Computed values

We ran r2SCAN on a free-standing (101) slab, 2.96 nm thick, of Al3Hf intermetallic [I4/mmm] (D0_22, 33-layer slab, both surfaces Al-terminated, cleavage plane 0.90 Å above the next Al plane, T = 300 K, transport along [010], atomic-sphere projection) (remark: partly reconstructed from the ideal cut) and found that its percentage of ballistic conductance due to states more than 75% localized within 5 Å of the surface is 1 %.
When a free-standing (0001) slab, 2.99 nm thick, of ruthenium metal (Ru) [P63/mmc] (14 layers of atoms, upper face decorated with ordered hydrogen adatoms (7.9 nm⁻²), J ∥ [11-20], T = 300 K, decomposed by projected weight in spheres around the atoms) is calculated with r2SCAN, the percentage of ballistic conductance due to states more than 75% localized within 5 Å of the surface is 3 %.